Computed values

We ran r²SCAN on an O atom (bonded to 1 In and 2 Ga; 2.81 Å from the defect) at an O vacancy holding one H (charge -1; as H on metal; the missing O was bonded to 2 In and 1 Ga; nearest metals In at 1.9 Å, In at 2.5 Å, Ga at 3.1 Å, Ga at 3.7 Å and Ga at 3.8 Å) in a-InGaZnO₄ (remark: not checked against measurements; a learned potential made the glass; it may ionize in a larger cell; metals trap two of the electrons, and in HSE06 such forms are almost never as stable as charge +1; without the cell's charged background, about 0.2 eV higher per unit of positive charge; with the core hole its sign may differ) and found that its O 1s BE shift (initial state only) vs. mean O BE of the defect-free film is -0.30 eV and its ΔE_B(O 1s, initial state) with respect to the same site in the defect-free cell is -0.05 eV.